Computed values

Compound	Space group	System	Theory	Remark	Result
monoclinic SnSrGeO5	C2/c	neutral Sn vacancy defect, 32-atom host supercell	DD-r2SCANH	doubtful	calculated largest energy gap near the Fermi level 2.816 eV
RbNbS3	Cm	I substituting for S (site 3 of 4), 1 in 18	HSE06	-	calculated largest energy gap near the Fermi level 0.908 eV; calculated HOMO-LUMO energy gap ΔEHL 0.000 eV
ullmannite-type IrSbSe	P213	Ge substituting for Sb, 1 in 8	LAK	-	calculated largest energy gap near the Fermi level 1.571 eV; calculated HOMO-LUMO energy gap ΔEHL 0.000 eV
monoclinic Al4GaInSb6	Pm	neutral Al on the In site, 48-atom host supercell	GW (G0W0 from r2SCAN)	-	calculated largest energy gap near the Fermi level 1.434 eV; calculated HOMO-LUMO energy gap ΔEHL 1.434 eV